DFT results

| Compound | Symmetry | Method | Result |
|---|---|---|---|
| monoclinic lanthanum tin fluoride (LaSnF7) | P2_1 | DFT-r2SCAN | second-order elastic constant C46 2.5 GPa |
| monoclinic cadmium zinc telluride (CdZn2Te3) | Cc | r2SCAN+rVV10 and r2SCAN | second-order elastic constant C44 18.0 GPa; second-order elastic constant C55 17.6 GPa; second-order elastic constant C66 22.9 GPa; second-order elastic constant C15 7.4 GPa; second-order elastic constant C25 -7.0 GPa; second-order elastic constant C35 0.1 GPa |
| monoclinic B4Ga8O18 | Cm | DFT-r2SCAN | second-order elastic constant C46 4.7 GPa |
| monoclinic gallium aluminum sulfide (GaAlS3) | Cc | DFT-r2SCAN | second-order elastic constant C46 -2.3 GPa |
| B4 MgSe | - | r2SCAN+rVV10 and r2SCAN | second-order elastic constant C11 75.3 GPa; second-order elastic constant C12 42.9 GPa; second-order elastic constant C13 36.4 GPa; second-order elastic constant C33 77.1 GPa; second-order elastic constant C44 15.4 GPa |
| Na2Ca2(CO3)3 | Amm2 | DFT-r2SCAN | second-order elastic constant C11 158 GPa; second-order elastic constant C12 36.5 GPa; second-order elastic constant C13 40.6 GPa; second-order elastic constant C22 144 GPa; second-order elastic constant C23 42.1 GPa; second-order elastic constant C33 89.3 GPa |
| Al3BrGe3Na4O12 sodalite | - | DFT-r2SCAN | second-order elastic constant C11 80.7 GPa; second-order elastic constant C12 44.9 GPa; second-order elastic constant C44 31.0 GPa |
| LiSr3Be3(BO3)3F4 | R3m | DFT-r2SCAN | second-order elastic constant C11 142 GPa; second-order elastic constant C12 60.7 GPa; second-order elastic constant C13 44.7 GPa; second-order elastic constant C33 93.9 GPa; second-order elastic constant C44 31.4 GPa; second-order elastic constant C14 12.4 GPa |
| tetragonal Ba5OS4 | I4 | r2SCAN+rVV10 and r2SCAN | second-order elastic constant C16 -9.4 GPa |
| La2Zr2O7 | Cmc21 | DFT-r2SCAN | second-order elastic constant C44 18.2 GPa; second-order elastic constant C55 87.1 GPa; second-order elastic constant C66 72.8 GPa |
| orthorhombic strontium magnesium tin oxide (Sr2MgSnO5) | Cmc2_1 | DFT-r2SCAN | second-order elastic constant C11 216 GPa; second-order elastic constant C12 42.1 GPa; second-order elastic constant C13 27.2 GPa; second-order elastic constant C22 176 GPa; second-order elastic constant C23 61.5 GPa; second-order elastic constant C33 67.1 GPa |
| Cu2CdGeTe2S2 | C2 | DFT-r2SCAN | second-order elastic constant C44 34.5 GPa; second-order elastic constant C55 22.9 GPa; second-order elastic constant C66 36.9 GPa; second-order elastic constant C15 -10.5 GPa; second-order elastic constant C25 1.6 GPa; second-order elastic constant C35 7.7 GPa |